Calculated properties

compound & system & theory & remark & result \\
\hline
gaseous NbF5(thf)⁻ & doublet, anion of: pentafluoro(tetrahydrofuran)niobium & ωB97X-D3(BJ) & - & maximum Hirshfeld spin population on a single F atom 0.05; Hirshfeld spin population on the tetrahydrofuran ligand 0.03 \\
Sn on W's site beside an adatom of H in free-standing monolayer 2H-WSe2 & - & HSE06 hybrid DFT & the same atoms are lower as another defect; such values missed their lab check & charge-state transition level (+1/0) referenced to the VBM 0.29 eV; charge-state transition level (+1/0) under the CBM 1.78 eV; ε(+1/0) − E$_{vac}$ -5.18 eV; charge-state transition level (0/−1) referenced to the VBM 1.06 eV; charge-state transition level (0/−1) under the CBM 1.02 eV; ε(0/-1) − E$_{vac}$ -4.41 eV \\